Crystal; Symmetry; Method; Remark; net magnetic moment μ [μ_B/atom]
LiSrSb; Pnma; r²SCAN; -; 0.0
Ca5Al6V4O24; C2; HSE06; -; 0.0
delta-LiV₂O₅; Cmcm; PBE0; -; 0.1
Heusler LaAg₂In; -; PBEsol; -; 0.0
Y(O₂)(OH)·3H₂O; P2₁/m; r²SCAN+rVV10; -; 0.0
GeNb₇S₁₆; P-1; r²SCAN+rVV10; the magnetic order is undecided; 0.0
IrBe3; P63/mmc; r²SCAN; -; 0.0
CsSc₄SnO₂Te₂; P4/mmm; r²SCAN; -; 0.0
CoPdPt2; P4/mmm; r²SCAN; -; 0.0
Ho₃Pa₃Hf₂O₁₆; Im-3m; HSE06; 4f moments left out; 0.0
AgSe; Cmcm; r²SCAN; -; 0.0
Nb₇C₃N₆; P-31m; r²SCAN; -; 0.0
ScZr₃C₃; C2/m; r²SCAN+rVV10; the magnetic order is undecided; 0.0
Y3TaO7; C2221; r²SCAN; -; 0.0
Na2NiCuAl4Si2; I4/mmm; r²SCAN; -; 0.0
Hf₃MoTe₃O₂F₁₆; C2; r²SCAN+D4; -; 0.0